DFT results

| Formula | Case | Functional | Result |
|---|---|---|---|
| Al(N(CH<sub>3</sub>)<sub>2</sub>)Br<sub>2</sub> adsorbed on Al-terminated D0₂₃-ZrAl<sub>3</sub>(110) | - | rev-vdW-DF2 | change in zero-point energy upon adsorption 0.02 eV; net adsorbate charge (Bader partitioning of the electron density) -1.14 e; adsorption-induced work function change at a coverage of one adsorbate per 1.47 nm² 0.13 eV; highest-frequency harmonic mode of the adsorbate 3006 1/cm |
| adsorbed PH<sub>3</sub> on Si-terminated Mo<sub>5</sub>Si<sub>3</sub>(110) | - | rev-vdW-DF2 | change in zero-point energy upon adsorption 0.07 eV; net adsorbate charge (Bader partitioning of the electron density) -0.15 e; adsorption-induced work function change at a coverage of one adsorbate per 1.01 nm² -0.54 eV; highest-frequency harmonic mode of the adsorbate 2285 1/cm |
| Ru(acac)2(CO)2 adsorbed on Ru(10-11) | acac: acetylacetonate | rev-vdW-DF2 | change in zero-point energy upon adsorption -0.23 eV; net adsorbate charge (Bader partitioning of the electron density) -1.69 e; adsorption-induced work function change at a coverage of one adsorbate per 1.59 nm² -0.68 eV; highest-frequency harmonic mode of the adsorbate 3064 1/cm |
| Pt(111) with adsorbed PtI<sub>2</sub> | - | rev-vdW-DF2 | change in zero-point energy upon adsorption 0.02 eV; net adsorbate charge (Bader partitioning of the electron density) 0.13 e; adsorption-induced work function change at a coverage of one adsorbate per 1.29 nm² -0.53 eV; highest-frequency harmonic mode of the adsorbate 158 1/cm |
| CH<sub>3</sub> adsorbed on Al/Cu-terminated η2-CuAl(001) (axes b < c < a) | - | rev-vdW-DF2 | change in zero-point energy upon adsorption 0.13 eV; net adsorbate charge (Bader partitioning of the electron density) -0.72 e; adsorption-induced work function change at a coverage of one adsorbate per 1.23 nm² 0.15 eV; highest-frequency harmonic mode of the adsorbate 2998 1/cm |
| F(ads) as an atomic adsorbate on Al-terminated NiAl(100) | - | rev-vdW-DF2 | change in zero-point energy upon adsorption 0.05 eV; net adsorbate charge (Bader partitioning of the electron density) -0.91 e; adsorption-induced work function change at a coverage of one adsorbate per 1.0 nm² 0.33 eV; highest-frequency harmonic mode of the adsorbate 563 1/cm |
| cyclo[C(CH<sub>3</sub>)(SiI<sub>3</sub>)CHCHCHCH] adsorbed on Si-terminated ZrSi<sub>2</sub>(021) (axes c < a < b) | - | rev-vdW-DF2 | change in zero-point energy upon adsorption -0.01 eV; net adsorbate charge (Bader partitioning of the electron density) -1.15 e; adsorption-induced work function change at a coverage of one adsorbate per 1.53 nm² -0.44 eV; highest-frequency harmonic mode of the adsorbate 3095 1/cm |
| AlI<sub>3</sub> adsorbed on Al/Cu-terminated θ-CuAl<sub>2</sub> (101) slab | - | rev-vdW-DF2 | change in zero-point energy upon adsorption 0.01 eV; net adsorbate charge (Bader partitioning of the electron density) -0.26 e; adsorption-induced work function change at a coverage of one adsorbate per 1.41 nm² 0.27 eV; highest-frequency harmonic mode of the adsorbate 345 1/cm |